DFT results

Within DFT (r2SCAN), Pd4AuAs (No. 12) is found to have an avg. Im ε_inter for λ from 800 to 2500 nm of 49.